* Mn2O3 (R-3), -3% biaxial strain in the (0001) plane: SevenNet-l3i5 (machine-learned potential) (remark: doubtful) energy relative to the unstrained structure 14.99 meV/atom, average in-plane stress (tensile positive) -8.150 GPa